transition-state theory with Eckart tunneling on PW6B95-D3(BJ)//ωB97X-D3(BJ) predicts that the gas-phase protolysis SiBr3OH + H2O → SiBr2(OH)2 + HBr (remark: the same calculation in ωB97M-V missed its lab check on rates; part of the path wasn't followed, so the barrier may be higher) has a log10 of the rate constant in cm³ molecule⁻¹ s⁻¹ (100 °C, high-pressure limit) of -22.6, a log10 of the rate constant in cm³ molecule⁻¹ s⁻¹ (200 °C, high-pressure limit) of -20.8, a log10 of the rate constant in cm³ molecule⁻¹ s⁻¹ (300 °C, high-pressure limit) of -19.7 and a log10 of the rate constant in cm³ molecule⁻¹ s⁻¹ (400 °C, high-pressure limit) of -18.8. RPBE ΔSCF on r2SCAN+rVV10 geometries gives a B atom (bonded to 3 H, and to 3 Mo of the surface) of intact adsorbed BH3 on clean Mo(110) (coverage 0.89 × 10¹⁴ cm⁻²) (remark: not checked against measurements) a core-level B 1s binding-energy shift (relative to B bonded to 3 H in gaseous BH3, after adding the adsorbate-free surface's work function) of -5.05 eV. HSE predicts that an H2O impurity (one molecule, intact or as two OH) in amorphous 1:1:2 In-Ga-Zn oxide (remark: a learned potential made the glass; not checked against measurements, and a related check on crystals missed) has a standard deviation over sites beside voids of the energy as two hydroxyls less that as the whole molecule of 0.29 eV. optB88-vdW//rev-vdW-DF2 predicts that the reaction Si<sub>2</sub>Cl<sub>6</sub>* → SiCl<sub>2</sub>SiCl<sub>3</sub>* + Cl* on Si-terminated CoSi<sub>2</sub>(111) precovered with 2.7 (EtCp) per nm² (slab cell with a surface area of 1.49 nm²) (remark: the same calculation in rev-vdW-DF2 missed its lab check on clean surfaces' barriers; the barrier may be too high, as the path starts above the reactants' lowest state; the layer rearranges into a higher form than its reference, and a lower one may exist; the barrier may be too low, as DFT didn't follow the whole path) has an activation barrier from the adsorbed reactant of 1.58 eV and an energy of the transition state relative to the gas-phase reactant of 0.96 eV. harmonic transition-state theory on r2SCAN+rVV10//rev-vdW-DF2 gives the reaction Cu(hfac)(cod)* → Cu(CF3C(O)CC(CF3)O)(cod)* + H* on Al-terminated θ-CuAl2(001) precovered with 3.8 CH3 per nm² (1.83 nm² cell, cod: 1,5-cyclooctadiene, hfac: hexafluoroacetylacetonate) (remark: the same calculation in rev-vdW-DF2 missed its lab check on clean surfaces' barriers; the surface itself rearranges; a bond is so stretched that an adsorbate may be little more than its pieces; an adsorbed state may be short-lived; it may split as it lands; the search may have missed a lower arrangement of the layer; may be too fast, as any rise to the separated fragments isn't counted) a log10 of the forward rate constant in s⁻¹ (200 °C) of -11.8, a log10 of the forward rate constant in s⁻¹ (300 °C) of -7.3 and a log10 of the forward rate constant in s⁻¹ (400 °C) of -4.1. RPBE on rescaled rev-vdW-DF2 geometries gives Al_Ta in ε-TaN(10-11) (N termination, site depth 0.6 Å) (remark: the same calculation in rev-vdW-DF2 missed its lab check on pure metals) a substitution energy (Al taken from solid Al, Ta returned to solid Ta) of 0.37 eV and a segregation energy (from the like site 3.7 Å deep, negative if this site is favored) of -1.40 eV. ωB97M-V/SMD//B3LYP-D4 predicts that the cleavage of the Sc–N bond by aqueous OH⁻ in the Sc(OH)F(H<sub>2</sub>O)-NHSc(OH)<sub>2</sub>(H<sub>2</sub>O) cluster model of ScN (3 additional explicit water molecules, 1 M etchant, hydrolysis) (remark: this method missed its lab check; the metal has fewer neighbors than in many solids, so may react far more easily than its film; the metal may hold too few waters; ωB97M-V's barriers on metals are below measured ones; forms with a further bridge, which can be much lower, were left out) has a Gibbs energy barrier at 25 °C (largest rise from the reactants or any minimum reached first) of 43.3 kJ/mol and a log10 of the Eyring rate per bond in s⁻¹ (25 °C, 1 mol/L of etchant) of 5.2. r2SCAN with HSE06 band edges gives Re<sub>In</sub> in wurtzite InN (space group No. 186) (μ<sub>i</sub> = μ<sub>i</sub>(pure element) for every species) (remark: an unsure finite-size correction; not checked against measurements) a formation energy with Fermi level in mid gap of -1.90 eV and a most stable charge with Fermi level in mid gap of 4 e. r²SCAN gives In<sub>Zn</sub>–Li<sub>Zn</sub> in zinc-blende ZnSe (space group No. 216) (charge 0, Cs symmetry, local vibrational mode: the 3rd highest of 3, mainly a stretch of Se-Li) an isotope shift of the harmonic wavenumber (⁶Li in place of ⁷Li at the defect's Li) of 27.6 cm-1. LAK predicts that an O vacancy in a sandwich of amorphous Al<sub>2</sub>O<sub>3</sub> between TiN(001) electrodes (in amorphous Al<sub>2</sub>O<sub>3</sub>, 6.8 Å from the outermost electrode layer at interface 2, site with 3 Al nearest neighbours, areal density 8.6×10¹³ cm⁻²) (remark: one site in one model; not checked against measurements) has a scavenging energy to move this site's O into the electrode (negative if favourable) (on an inner site of the electrode's N, which is pushed towards the interface or into it) of 5.89 eV. GGA-PBEsol predicts that a single Ta adatom at a B step (with a triangular microfacet) of Ir(111) (remark: the same calculation in r2SCAN+rVV10 missed its lab check on barriers) has a hopping barrier on the upper terrace of 0.558 eV, a hopping barrier along the step's foot of 0.867 eV, a barrier for descending the step by a hop, from its upper edge of 1.009 eV, a Ehrlich-Schwoebel barrier by a hop (descent saddle less terrace saddle) of 0.531 eV, a barrier for descending the step by exchange, from its upper edge of 0.480 eV and a Ehrlich-Schwoebel barrier by exchange (descent saddle less terrace saddle) of 0.002 eV. GGA-PBEsol predicts that 2-atom iron cluster on the (0001) surface of titanium (most favorable lying-down configuration) (remark: the program warned about an electronic state; the slab's magnetism may be an artefact; its magnetic state differs between methods) has a shortest Fe-Fe distance within the cluster of 2.50 Å, a shortest distance to a surface Ti atom of 2.12 Å, a net Hirshfeld spin moment on the cluster of 1.5 μB and an adhesion energy against the free cluster frozen in this shape (positive if bound) of 8.34 eV. optB86b-vdW predicts that a bilayer of HfSSe (Se-Hf-S from the bottom) on GaSe in AbbA CbA stacking (sites lettered from the bottom, anions in capitals, strained to a common lattice) (remark: not checked against measurements) has a valence band maximum relative to the vacuum above of -5.873 eV and a conduction band minimum relative to the vacuum above of -5.118 eV. r2SCAN+rVV10 gives Hf<sub>0.5</sub>Zr<sub>0.5</sub>O<sub>2</sub> in the polar orthorhombic Pca2_1 phase ((011) thin film, in-plane biaxial strain +1%, one Hf<sub>16</sub>Zr<sub>16</sub>O<sub>64</sub> quasirandom supercell, homogeneous ferroelectric switching with the path passing through the tetragonal polymorph) a mean travel of the anions relative to the cations of 0.558 Å and an effective charge of an anion over its travel of -1.94 e. r2SCAN+rVV10 gives polar orthorhombic HfO<sub>2</sub> (space group 29) with cation-site Al at 12.5% and compensating O vacancies on 3.12% of the O sublattice ((001) epitaxial film, biaxial strain of 0%, alloy modelled by one Hf<sub>28</sub>Al<sub>4</sub>O<sub>62</sub> SQS, spatially uniform switching where the spacer layers turn polar and the polar layers turn into spacers) (remark: this method missed its lab check; a more distorted form of the stress-free polar phase is lower; real films switch at far lower fields) an intrinsic coercive field from the path's steepest slope (forward) of 6.0 MV/cm and an intrinsic coercive field from the path's steepest slope (backward) of 6.4 MV/cm. r²SCAN gives F on O's site next to Y on Hf's site in HfSiO4 (space group I41/amd) (charge 0, Cs symmetry, local vibrational mode: the only one, mainly a stretch of Si-F, in a phonon gap) (remark: its lab check passed, but had no case like this) an isotope shift of the harmonic wavenumber (³⁰Si in place of ²⁸Si at a Si 1.65 Å from the defect's F) of -8.5 cm-1. rev-vdW-DF2//r2SCAN+rVV10 predicts that the removal of one surface atom as TiF3(g) on restructured C54 TiSi<sub>2</sub>(001) with 30.6 F nm⁻² adsorbed on the initially bare surface (1.57 nm² slab cell) (remark: not checked against measurements; a rebuilt layer, which a real surface needn't reach; an upper bound; r2SCAN+rVV10's magnetism here may be an artefact) has a removal energy (at the easiest site found, with any ligands taken from the surface) of 1.79 eV. PBE0-D3(BJ)/SMD//B3LYP-D4 predicts that Si–N bond cleavage in the silicon nitride cluster model Si(NH<sub>2</sub>)<sub>3</sub>-N(SiH<sub>3</sub>)<sub>2</sub> by HF with H<sub>3</sub>PO<sub>4</sub> in aqueous solution (explicit solvation +3 H2O, 1 M etchant, components pre-bound, second alternative to the lowest path located, associative (addition first)) (remark: this method missed its lab check; rough, as a constrained structure stands in for a saddle; ωB97M-V's Si-N barriers are far below those from measured etch rates) has a Gibbs energy barrier at 25 °C (largest rise from the reactants or any minimum reached first) of 112.7 kJ/mol. r2SCAN+rVV10 predicts that a single P atom adsorbed on Rh(100) (remark: not checked against measurements; the program warned about an electronic state) has an adsorption energy from the free atom (negative if bound) of -6.619 eV. transition-state theory with Eckart tunneling on PBE0-D3(BJ)//ωB97X-D3(BJ) gives the gas-phase protolysis Cu(dmap)2 + HN(CH3)2 → Cu(N(CH3)2)(dmap) + Hdmap (Hdmap: 1-dimethylamino-2-propanol, dmap: 1-dimethylamino-2-propoxide) (remark: the same calculation in ωB97M-V missed its lab check on rates) a log10 of the rate constant in cm³ molecule⁻¹ s⁻¹ (100 °C, high-pressure limit) of -20.8, a log10 of the rate constant in cm³ molecule⁻¹ s⁻¹ (200 °C, high-pressure limit) of -19.6, a log10 of the rate constant in cm³ molecule⁻¹ s⁻¹ (300 °C, high-pressure limit) of -18.8 and a log10 of the rate constant in cm³ molecule⁻¹ s⁻¹ (400 °C, high-pressure limit) of -18.2. HSE06 ΔSCF on r2SCAN+rVV10 geometries predicts that a surface Si atom (bonded to H and 2 Si, and to C of the adsorbate; 1.6 Å below the adsorbate-free surface's top heavy atom) beside reacted hexafluoroacetylacetone (enol) (inserted into a surface Si-Si bond) on Si(100)-(2×1) with one NH<sub>2</sub> and one H coadsorbed on each dimer in a non-alternating arrangement along the row (coverage 0.85 × 10¹⁴ cm⁻²) (remark: its lab check passed, but had no case like this; other products may be lower) has a core-level Si 2p3/2 binding energy (from the vacuum level of the adsorbate-free surface, calibrated to one measured line) of 104.21 eV and a core-level Si 2p3/2 binding-energy shift (relative to the substrate's own line) of 0.85 eV. ωB97M-V//r2SCAN+rVV10 predicts that the reaction Sn(acnac)3* + F* → Sn vacancy + SnF(acnac)3(g) (acnac = 4-iminopent-2-en-2-olate) at a top Sn atom (originally bonded to 6 F) on (001) SnF<sub>4</sub> (1.65 nm² slab cell) (remark: not checked against measurements; a state may be metastable) has a desorption energy of the etch product of 5.17 eV. TASK on r2SCAN+rVV10 geometries predicts that a short-circuited Ru(0001)/wurtzite AlN(0001)/Ru(0001) capacitor (8 cation planes thick, hcp Ru strained to fit the film, abrupt single-domain model, with 2/3 N added for each outermost cation at its top interface, polarized away from the top interface) (remark: the same calculation in HSE06 missed its lab check) has an electron barrier (interface that the polarization points away from) of 2.57 eV, an electron barrier (interface that the polarization points toward) of 3.95 eV, a hole barrier (interface that the polarization points away from) of 3.47 eV and a hole barrier (interface that the polarization points toward) of 2.08 eV. r2SCAN-D4//ωB97X-D3(BJ) gives a reaction intermediate of Mo(CH2CHCH2)4 + AlCl3 → Mo(CH2CHCH2)3Cl + Al(CH2CHCH2)Cl2 (ligand exchange, gas phase) (S = 0, new bonds formed and old bonds not yet broken) (remark: not checked against measurements) an enthalpy at 298 K relative to the separated reactants of -28.3 kJ/mol. HSE06 on r2SCAN geometries gives Si-substituted BP (F-43m, 1.56% Si occupancy on the B site, 6.7×10²⁰ cm⁻³) (neutral dopants in a periodic supercell, undoped r2SCAN lattice parameters, without SOC) (remark: not checked against measurements) a dopant scattering potential for electrons (rms matrix element times cell volume, between states 0.69 Å⁻¹ apart and 0.04 eV from the band edge) of 17 eV Å³. rev-vdW-DF2 predicts that the formation of W(s), CO<sub>2</sub>(g) and 4 HF(g) from WOF<sub>4</sub>(g) and CH<sub>3</sub>OH(g) (remark: this method missed its lab check, putting depositions too far uphill) has an electronic reaction energy of 2.89 eV, a reaction free energy with each gas at 1 bar (200 °C) of 0.92 eV, a reaction free energy with each gas at 1 bar (300 °C) of 0.54 eV and a reaction free energy with each gas at 1 bar (400 °C) of 0.16 eV. HSE gives Hf<sub>Al</sub>–Li<sub>Al</sub> in wurtzite AlN (charge state +1, S = 1, approximately Cs symmetry) a net spin on all the Al atoms of 0.01 electrons, a net spin on all the Hf atoms of 0.00 electrons, a net spin on all the Li atoms of 0.09 electrons and a net spin on all the N atoms of 1.91 electrons. DD-PBE0 on HSE06 geometries gives Mn<sub>Ga</sub>–Va<sub>N</sub> in hexagonal GaN (charge 0, spin 5/2, about Cs symmetry, nucleus: N with 4 Ga at 1.94 to 1.97 Å, 3.16 Å from the atom with the most spin) an isotropic ¹⁴N hyperfine coupling a of 1.72 MHz, an axial ¹⁴N hyperfine coupling b (A∥ = a + 2b) of 0.36 MHz, a quadrupole coupling eQVzz/h of ¹⁴N of 0.73 MHz and a net spin on the atom (in its Voronoi cell) of 0.027 electrons. r2SCAN on PBEsol geometries predicts that 1/2⟨110⟩ edge dislocation with an He interstitial in Ag (space group No. 225) (1/2⟨110⟩(111) slip system, dislocation line along ⟨112⟩, one defect every 9.9 Å along the dislocation) (remark: this method missed its lab check) has a binding energy to the dislocation (positive if they attract) of 0.75 eV. r2SCAN+rVV10 gives single Sc atom on freestanding 1T-PtSe<sub>2</sub> monolayer with two Se vacancies at nearest sites on opposite faces (relaxed adsorption geometry) a Bader charge of Sc of 1.62 e, a Hirshfeld moment of Sc of 0.14 μB, a net spin moment of 1 μB and a shortest Sc-Pt distance of 2.48 Å. GGA-PBEsol gives a random distribution of Zn on the Cu sublattice of Cu (space group No. 225) (12.0 defects per 100 lattice sites) a density of 9.17 g/cm³ and a volume change from the perfect crystal with as many sites (uncertain by 0.5 points or more) of 2.5 %. DD-PBE0 on HSE06 geometries predicts that Ga<sub>Hf</sub>–W<sub>Hf</sub> in ordered Hf<sub>0.5</sub>Zr<sub>0.5</sub>O<sub>2</sub> (space group No. 7) (polar orthorhombic phase, Hf and Zr in alternate (001) planes, charge 0, spin 1/2, about C1 symmetry, nucleus: Zr with 7 O at 2.02 to 2.32 Å, 3.46 Å from the atom with the most spin) (remark: hardly checked against measurements for such a metal; the isotropic part is numerically unsure by about 3 MHz; the isotropic part lacks core polarization) has an isotropic ⁹¹Zr hyperfine coupling a of -10.8 MHz.